Simulation summary

1. wurtzite AlN [P6$_{3}$mc], substitutional Co on the Al site, spin-polarized, total moment 3 μB at charge state -1 and 2 μB at charge state -2: r²SCAN (remark: such values missed their lab check) emission width at 0 K (hole capture at charge -2) 0.52 eV
2. 4H-SiC [P63mc], interstitial Ru, net spin 1 μB at charge +1 and 0 μB at charge 0, in a metastable form at charge 0: HISS (remark: one charge is never the lowest (negative U); a lower electronic state was found; such values missed their lab check) emission width at 0 K (hole capture at charge 0) 0.39 eV